yttrium scandium indium nitride (Y4Sc3InN8) (P2/m), uniaxial [001] strain of -1%; DFT-PBEsol; distance from nitrogen to the furthest atom in its first coordination sphere: 2.424 angstrom; average lateral strain: 0.210 %
ordered Sc0.625In0.375N (Pmm2), uniaxial [010] strain of +2.4%; DFT-PBE; distance from nitrogen to the furthest atom in its first coordination sphere: 2.420 angstrom; average lateral strain: -0.642 %
Na3BN2 (P21/c), +1.6% biaxial strain parallel to (100); DFT-r2SCAN; distance from nitrogen to the furthest atom in its first coordination sphere: 1.350 angstrom
tantalum niobium nitride (TaNb2N3) (Amm2), uniaxial [100] strain of +1.5%; DFT-PBEsol; distance from nitrogen to the furthest atom in its first coordination sphere: 2.243 angstrom; average lateral strain: -0.262 %
ordered Ta0.5Nb0.5N (C2), uniaxial [100] strain of -1.2%; DFT-PBE; distance from nitrogen to the furthest atom in its first coordination sphere: 2.273 angstrom; average lateral strain: 0.258 %
In3AlN2Sb2 (Cmm2), at 3 GPa; DFT-r2SCAN; distance from nitrogen to the furthest atom in its first coordination sphere: 1.843 angstrom; volume change: -3.894 %
NbWCN (Pmm2), -1.5% biaxial strain parallel to (010); DFT-PBEsol; distance from nitrogen to the furthest atom in its first coordination sphere: 2.211 angstrom; lattice strain perpendicular to the (010) planes: 0.918 %
ordered Ge1.5Si1.5N4 (C2), -2% biaxial strain parallel to (010); DFT-PBEsol; distance from nitrogen to the furthest atom in its first coordination sphere: 1.855 angstrom; lattice strain perpendicular to the (010) planes: 2.275 %
Sc4AlInN6 (C2/m), -1% uniaxial strain along [010]; DFT-PBEsol; distance from nitrogen to the furthest atom in its first coordination sphere: 2.402 angstrom; average lateral strain: 0.211 %
Sc4InGaN6 (C2/m), -4.5% biaxial strain in the (001) plane; DFT-PBE; distance from nitrogen to the furthest atom in its first coordination sphere: 2.436 angstrom; lattice strain perpendicular to the (001) planes: 4.371 %
Zr3N2O3 (Cmc21), -2.25% biaxial strain parallel to (001); DFT-r2SCAN; distance from nitrogen to the furthest atom in its first coordination sphere: 2.221 angstrom; lattice strain perpendicular to the (001) planes: 1.840 %
hafnium zirconium niobium nitride (Hf2ZrNb2N5) (Immm), +0.75% biaxial strain parallel to (001); DFT-PBEsol; distance from nitrogen to the furthest atom in its first coordination sphere: 2.251 angstrom; lattice strain perpendicular to the (001) planes: -0.609 %
Hf3Si3N8 (C2), at a pressure of 5 GPa; DFT-r2SCAN; distance from nitrogen to the furthest atom in its first coordination sphere: 1.844 angstrom; volume change: -2.511 %
scandium indium nitride (Sc6InN7) (Immm), at a pressure of 6 GPa; DFT (LDA); distance from nitrogen to the furthest atom in its first coordination sphere: 2.280 angstrom; volume change: -2.524 %
NaNO2 (sodium nitrite) (Imm2), uniaxial [010] strain of +1.6%; DFT-PBEsol; distance from nitrogen to the furthest atom in its first coordination sphere: 1.263 angstrom; average lateral strain: -0.541 %
gallium aluminum nitride (Ga2AlN3) (Immm); DFT-PBEsol; distance from nitrogen to the furthest atom in its first coordination sphere: 2.119 angstrom